First-principles data

2H-TaS2 by TASK → density of states N(E) averaged over approximately EF ± 0.4 eV 0.586 states/eV per atom
monoclinic IrPt5Pd4Si5 [C2], middle pair by OFR2 → density of states N(E) averaged over approximately EF ± 0.4 eV 0.339 states/eV per atom